Task: estimate the r2SCAN result for CsLiCdS2 (I-4m2).
Answer: lattice parameter along the a axis 4.262 Å, c 14.31 Å, mass density 4.043 g cm⁻³ and nearest-neighbor distance averaged over all atoms 2.785 Å

Q: What does r2SCAN give for BaSrBiF (P4/nmm)?
A: The lattice parameter along the a axis is 5.164 Å, the c is 9.926 Å, the mass density is 5.683 g cm⁻³ and the nearest-neighbor distance averaged over all atoms is 3.041 Å.